According to ωB97X-V, the gas-phase oxidative addition Ru(C6H6) + CH3CH2I → Ru(C2H5)(C6H6)I has a q_Hirshfeld(Ru) in the first reactant of 0.20 e. According to ωB97X-D3(BJ), gas-phase CH4 activation by Ru(CO)3 through oxidative addition to yield RuH(CH3)(CO)3 has a q_Hirshfeld(Ru) in the first reactant of 0.20 e, a length of the carbon–hydrogen bond that reacts in the second reactant of 1.10 Å, a MBO(C–H) for the reacting bond in the second reactant of 1.00 and a Hirshfeld charge on C in the second reactant of -0.17 e. According to ωB97X-D3(BJ), the gas-phase addition RuO4 + SiH4 → RuO2(SiH3O)(OH) has a q_Hirshfeld(Ru) in the first reactant of 1.07 e, a length of the hydrogen–silicon bond that reacts in the second reactant of 1.48 Å and a MBO(H–Si) for the reacting bond in the second reactant of 0.96. At the ωB97X-D3(BJ) level, the gas-phase reaction RuO4 + cyclo[NHSiH2NHSiH2] → RuO3(cyclo[NSiH2NHSiH2])(OH) (second reactant: a molecular model of a silazane ring of two Si; surface modeled: silicon nitride) shows a q_Hirshfeld(Ru) in the first reactant of 1.07 e. According to ωB97X-D3(BJ), the gas-phase oxidative addition Ru(chd)(CO)2 + Si2H6 → Ru(SiH3)2(chd)(CO)2 (chd: 1,3-cyclohexadiene) has a q_Hirshfeld(Ru) in the first reactant of 0.30 e, a reactive silicon–silicon bond length in the second reactant of 2.33 Å, a Mayer bond order (MBO) of the second reactant's reacting Si–Si bond of 0.95 and a Hirshfeld atomic charge of Si at the reaction center in reactant 2 of 0.2 e. According to ωB97X-V, gas-phase NH3 activation by Ru(C6H6) through oxidative addition to yield RuH(C6H6)(NH2) has a q_Hirshfeld(Ru) in the first reactant of 0.20 e. According to ωB97X-D3(BJ), the gas-phase addition RuOF4 + CH3OH → Ru(CH3O)(OH)F4 has a q_Hirshfeld(Ru) in the first reactant of 1.00 e, a length of the hydrogen–oxygen bond that reacts in the second reactant of 0.96 Å and a MBO(H–O) for the reacting bond in the second reactant of 0.98. According to ωB97X-D3(BJ), the gas-phase reaction Ru(C2H5)Cp(CO) + Si(OH)(OSiH3)3 → RuH(OSi(OSiH3)3)(C2H5)Cp(CO) (second reactant: a molecular model of a lone silanol; surface modeled: silica) has a q_Hirshfeld(Ru) in the first reactant of 0.29 e, a length of the hydrogen–oxygen bond that reacts in the second reactant of 0.96 Å and a MBO(H–O) for the reacting bond in the second reactant of 0.93. According to ωB97X-D3(BJ), the gas-phase reaction Ru(tmm)(CO)2 + Si(NH2)(OSiH3)3 → RuH(NHSi(OSiH3)3)(tmm)(CO)2 (second reactant: a molecular model of an amino group on oxide; surface modeled: silicon oxynitride; tmm: trimethylenemethane) has a q_Hirshfeld(Ru) in the first reactant of 0.34 e, a length of the hydrogen–nitrogen bond that reacts in the second reactant of 1.01 Å and a MBO(H–N) for the reacting bond in the second reactant of 0.93. At the ωB97X-V level, the gas-phase oxidative addition Ru(PhEt) + HCl → RuH(PhEt)Cl (PhEt: ethylbenzene) shows a q_Hirshfeld(Ru) in the first reactant of 0.20 e. According to ωB97X-D3(BJ), the gas-phase oxidative addition Ru(Me-amd)2(CO) + H2 → RuH2(Me-amd)2(CO) (Me-amd: N,N'-dimethylacetamidinate) has a q_Hirshfeld(Ru) in the first reactant of 0.47 e, a reactive hydrogen–hydrogen bond length in the second reactant of 0.76 Å and a Mayer bond order (MBO) of the second reactant's reacting H–H bond of 1.00. At the ωB97X-D3(BJ) level, the gas-phase oxidative addition Ru(C2H5)Cp(CO) + CH3CH2I → Ru(C2H5)2CpI(CO) shows a q_Hirshfeld(Ru) in the first reactant of 0.29 e, a length of the carbon–iodine bond that reacts in the second reactant of 2.13 Å, a MBO(C–I) for the reacting bond in the second reactant of 1.03 and a Hirshfeld atomic charge of C at the reaction center in reactant 2 of -0.08 e. At the ωB97X-D3(BJ) level, the gas-phase oxidative addition Ru(Me-amd)2(CO) + HCl → RuH(Me-amd)2Cl(CO) (Me-amd: N,N'-dimethylacetamidinate) shows a q_Hirshfeld(Ru) in the first reactant of 0.47 e, a length of the chlorine–hydrogen bond that reacts in the second reactant of 1.28 Å, a MBO(Cl–H) for the reacting bond in the second reactant of 0.99 and a Hirshfeld charge on Cl in the second reactant of -0.13 e. At the ωB97X-V level, the gas-phase reaction Ru(C6H6) + Si(NH2)4 → RuH(NHSi(NH2)3)(C6H6) (second reactant: a molecular model of an amino group; surface modeled: silicon nitride) shows a q_Hirshfeld(Ru) in the first reactant of 0.20 e. According to ωB97X-D3(BJ), the gas-phase reaction RuO4 + Si(OH)(NH2)3 → RuO3(OSi(NH2)3)(OH) (second reactant: a molecular model of a silanol on nitride; surface modeled: silicon nitride) has a q_Hirshfeld(Ru) in the first reactant of 1.07 e, a length of the hydrogen–oxygen bond that reacts in the second reactant of 0.96 Å and a MBO(H–O) for the reacting bond in the second reactant of 0.94. At the ωB97X-D3(BJ) level, the gas-phase reaction RuO4 + Si(CH3)(OSiH3)3 → RuO3(OSi(OSiH3)3)(CH3) (second reactant: a molecular model of a methyl; surface modeled: a low-k organosilicate) shows a q_Hirshfeld(Ru) in the first reactant of 1.07 e, a length of the silicon–carbon bond that reacts in the second reactant of 1.84 Å, a MBO(Si–C) for the reacting bond in the second reactant of 1.22 and a Hirshfeld atomic charge of Si at the reaction center in reactant 2 of 0.57 e. At the ωB97X-D3(BJ) level, the gas-phase activation of CH3OH by Ru(tmm)(CO)2 leading to the oxidative addition product RuH(CH3O)(tmm)(CO)2 (tmm: trimethylenemethane) shows a q_Hirshfeld(Ru) in the first reactant of 0.34 e, a length of the oxygen–hydrogen bond that reacts in the second reactant of 0.96 Å, a MBO(O–H) for the reacting bond in the second reactant of 0.98 and a Hirshfeld charge on O in the second reactant of -0.26 e. At the ωB97X-D3(BJ) level, the gas-phase reaction Ru(C2H5)Cp(CO) + Si(OOH)(OSiH3)3 → RuH(OOSi(OSiH3)3)(C2H5)Cp(CO) (second reactant: a molecular model of a hydroperoxide; surface modeled: silica) shows a q_Hirshfeld(Ru) in the first reactant of 0.29 e, a length of the hydrogen–oxygen bond that reacts in the second reactant of 0.97 Å and a MBO(H–O) for the reacting bond in the second reactant of 0.96. According to ωB97X-V, the gas-phase reaction Ru(cymene) + Si(OH)(NH2)3 → RuH(OSi(NH2)3)(cymene) (second reactant: a molecular model of a silanol on nitride; surface modeled: silicon nitride; cymene: p-cymene) has a q_Hirshfeld(Ru) in the first reactant of 0.19 e. According to ωB97X-V, the gas-phase oxidative addition Ru(cymene) + SiH2Cl2 → Ru(SiH2Cl)(cymene)Cl (cymene: p-cymene) has a q_Hirshfeld(Ru) in the first reactant of 0.19 e. According to ωB97X-D3(BJ), the gas-phase oxidative addition Ru(CO)3 + SiH2Cl2 → RuH(SiHCl2)(CO)3 has a q_Hirshfeld(Ru) in the first reactant of 0.20 e, a length of the silicon–hydrogen bond that reacts in the second reactant of 1.47 Å, a MBO(Si–H) for the reacting bond in the second reactant of 0.94 and a Hirshfeld charge on Si in the second reactant of 0.35 e. According to ωB97X-D3(BJ), the gas-phase oxidative addition Ru(C2H5)Cp(CO) + HCl → RuH(C2H5)CpCl(CO) has a q_Hirshfeld(Ru) in the first reactant of 0.29 e, a length of the chlorine–hydrogen bond that reacts in the second reactant of 1.28 Å, a MBO(Cl–H) for the reacting bond in the second reactant of 0.99 and a Hirshfeld charge on Cl in the second reactant of -0.13 e.